Simulation summary

Crystal & Symmetry & System & experimental value & Functional & Result \\
\hline
RuNiAl2 & P4/mmm & - & - & GGA-PBEsol & lattice constant a 2.971 Å; lattice constant c 5.675 Å; density 7.086 g/cm³; mean distance to the nearest neighbour 2.533 Å; shortest distance between two atoms 2.532 Å \\
Ti₄Co₄SbAs₃ & P4̄3m & substitutional Sc on the Ti site (Sc_{Ti}) (site 1 of 2), sublattice concentration 1/8 & - & r²SCAN & lattice constant a 5.670 Å; mean distance from the doped site to its 4 nearest neighbours 2.544 Å; change in volume per atom 1.445 % \\
ordered Sn₀.₂₅Ge₀.₆₂₅Si₀.₁₂₅ & I4̄ & substitutional P on the Si site (P_{Si}), sublattice concentration 1/4 & - & GGA-PBEsol & lattice constant a 5.906 Å; lattice constant c 11.58 Å; mean distance from the doped site to its 4 nearest neighbours 2.420 Å; change in volume per atom 0.511 % \\
PbSi₂Ge₃ & Cm & - & - & GGA-PBEsol & lattice constant a 21.32 Å; lattice constant b 4.076 Å; lattice constant c 7.140 Å; β of the conventional cell 109.6 ° \\
TaWMo & I4mm & Nb substituting for W, 20% Nb & - & r²SCAN & lattice constant a 3.200 Å; lattice constant c 9.674 Å; mean distance from the doped site to its 14 nearest neighbours 2.971 Å; change in volume per atom 0.728 % \\
HfZrSe2Te2 & P-3m1 & Ti substituting for Hf, 1 in 4 & - & r2SCAN+D3(BJ) & lattice constant a 3.838 Å; lattice constant c 12.95 Å; mean distance from the doped site to its 6 nearest neighbours 2.792 Å; change in volume per atom -1.461 % \\
LaAgO₂ & R3̄m & substitutional Hf on the La site (Hf_{La}), sublattice concentration 1/7 & - & GGA-PBE & lattice constant a 3.745 Å; lattice constant c 18.82 Å; mean distance from the doped site to its 6 nearest neighbours 2.127 Å; change in volume per atom -3.324 % \\
GeSb₂Se₄ & R3m & substitutional As on the Se site (As_{Se}) (next to 3 Ge), sublattice concentration 1/16 & - & rev-vdW-DF2 & lattice constant a 4.010 Å; lattice constant c 38.55 Å; mean distance from the doped site to its 3 nearest neighbours 2.618 Å; change in volume per atom -1.574 % \\
ordered Hf₀.₅Zr₀.₅Se₂ & - & nanosheet & - & GGA-PBEsol & lattice constant a 3.726 Å; lattice constant b 6.455 Å; mean distance to the nearest neighbour 2.658 Å; height between the outermost atoms 3.153 Å; mean distance from Zr to its 6 nearest neighbours 2.676 Å \\
Ti & - & (112̄0) thin film, film thickness ~9 Å & - & GGA-PBE & lattice constant a 4.643 Å; lattice constant b 5.080 Å; mean distance to the nearest neighbour 2.761 Å; height between the outermost atoms 7.114 Å \\
NaCrSe₂ & R3̄m & - & a = 3.71, c = 20.29 Å (NaHF2 type, hexagonal axes) & GGA-PBEsol & lattice constant a 3.716 Å; lattice constant c 20.23 Å \\
NiO & Fm3̄m & - & a = 4.177 Å (298 K), density = 6.809 g/cm³ (bunsenite, X-ray) & GGA-PBE & lattice constant a 4.215 Å; density 6.625 g/cm³; mean distance to the nearest neighbour 2.107 Å; mean distance from Ni to its 6 nearest neighbours 2.107 Å \\
BaSr2Ti3O9 & P-3m1 & F substituting for O (site 2 of 2), 1 in 18 & - & r²SCAN & lattice constant a 5.609 Å; lattice constant c 6.854 Å; mean distance from the doped site to its 2 nearest neighbours 2.181 Å; change in volume per atom 1.063 % \\
δ3-MoN & - & substitutional B on the N site (B_{N}) (site 2 of 2), sublattice concentration 1/16 & - & GGA-PBE & lattice constant a 5.762 Å; lattice constant c 5.676 Å; mean distance from the doped site to its 6 nearest neighbours 2.188 Å; change in volume per atom 0.611 % \\
Se₂S₇ & P1 & substitutional As on the Se site (As_{Se}) (site 2 of 2), 25% As-doped & - & PBE+D3(BJ) & lattice constant a 6.258 Å; lattice constant b 6.242 Å; lattice constant c 6.223 Å; mean distance from the doped site to its 2 nearest neighbours 2.285 Å; change in volume per atom 0.406 % \\
ordered W₀.₅Mo₀.₅S₂ & Cm & - & - & PBE+D3(BJ) & lattice constant a 12.15 Å; lattice constant b 3.154 Å; lattice constant c 10.93 Å; density 6.542 g/cm³; mean distance to the nearest neighbour 2.401 Å; β of the conventional cell 98.62 ° \\
WMo3S3Se5 & P3m1 & Cl substituting for S (site 2 of 3), 1 in 9 & - & r2SCAN+D3(BJ) & lattice constant a 3.252 Å; lattice constant c 25.55 Å; mean distance from the doped site to its 3 nearest neighbours 2.529 Å; change in volume per atom 0.118 % \\
ordered In₀.₅Ga₀.₅N & P3m1 & substitutional O on the N site (O_{N}) (site 2 of 6), sublattice concentration 1/18 & - & GGA-PBE & lattice constant a 3.396 Å; lattice constant c 16.78 Å; mean distance from the doped site to its 4 nearest neighbours 2.156 Å; change in volume per atom 0.463 % \\
PbZnSSe & P6₃mc & - & - & r²SCAN & lattice constant a 3.934 Å; lattice constant c 15.36 Å; density 6.190 g/cm³; mean distance to the nearest neighbour 2.522 Å; shortest distance between two atoms 2.363 Å \\
ordered Sb₂S₀.₅Te₂.₅ & P1 & - & - & PBE+D3(BJ) & lattice constant a 4.209 Å; lattice constant b 7.277 Å; lattice constant c 10.17 Å \\
In2GaAlP4 & P3m1 & Pb substituting for Ga, 1 in 4 & - & GGA-PBE & lattice constant a 4.092 Å; lattice constant c 13.39 Å; mean distance from the doped site to its 4 nearest neighbours 2.701 Å; change in volume per atom 2.695 % \\
CdZn2S2Te & P3m1 & - & - & GGA-PBEsol & lattice constant a 4.036 Å; lattice constant c 20.13 Å \\
TiP-type HfAs & P63/mmc & - & a = 3.765, c = 12.68 Å (TiAs type, 298 K) & GGA-PBEsol & lattice constant a 3.757 Å; lattice constant c 12.66 Å; density 10.88 g/cm³; mean distance to the nearest neighbour 2.656 Å; shortest distance between two atoms 2.625 Å \\
RuPtAl₂ & Fm3̄m & substitutional Ga on the Al site (Ga_{Al}), 6.25% Ga-doped & - & r²SCAN & lattice constant a 6.011 Å; mean distance from the doped site to its 8 nearest neighbours 2.610 Å; change in volume per atom 0.211 % \\